crystal	symmetry	system	theory	remark	result
trigonal Y2H2ClI3	P3m1, No. 156	-	rVV10	-	computed widest DOS gap near the Fermi level EF 2.946 eV; computed energy of the lowest unoccupied state relative to the highest occupied state 2.946 eV
orthorhombic La2Te5	Cmcm, No. 63	neutral lanthanum interstitial (La_i), 28 atoms/cell	rVV10	doubtful: the cell, or its vacuum, may be too small for this result	mean density of states in a window of roughly ±0.4 eV centred on EF 0.318 states/eV per atom